Computed values

We ran GGA-PBE on Hf2NbSe6 [Immm] and found that its density of states within about 0.2 eV of the Fermi level is 0.796 states/eV per atom.